First-principles data

We ran self-consistent phonons (a learned potential corrected by r2SCAN+rVV10, on DFT's structure as the potential relaxed it when warm) on AgTe3I (space group Pmna) and found that its σ^A (300 K, SCPH, r²SCAN+rVV10-corrected ML potential) is 0.31.